DFT results

amorphous InGaZnO4 of low density (4.75 g/cm³), O atom (bonded to 2 In and 1 Zn; 1.80 Å from the defect) at interstitial H (charge -1; as a hydroxyl; nearest metals Ga at 2.5 Å, Zn at 2.7 Å, In at 2.8 Å, In at 3.1 Å and In at 3.1 Å); r²SCAN (remark: such values missed their lab check; a learned potential made the glass; metals trap two of the electrons, and in HSE06 such forms are almost never as stable as charge +1; includes a lasting rearrangement of the glass); nuclear quadrupole coupling constant C_Q of ¹⁷O 3.88 MHz; η$_Q$ 0.41